First-principles data

When the sulfur vacancy with an added chlorine atom near the interface of amorphous HfO₂ deposited on monolayer WS₂ (1.5 Å inside the WS₂ monolayer, measured from interface 1) is calculated with HSE06+D3(BJ) (remark: one site in one model; this method missed its lab check), the isotropic 183W hyperfine splitting constant of the atom bearing the most spin density, in the 0 charge state is -29.2 MHz.